Q: What does PBEsol give for Mg4Al4Si3 (Immm) (wavelength: 300, thickness: 10)?
A: The chroma C* is 5, the share of sunlight that a flat surface absorbs is 20 %, the transmittance of daylight through a film 10 nm thick is 12 %, the width of the hyperbolic range of photon energy is 0.00 eV and the contrast of the reflectance between polarisations at 300 nm is 12 points.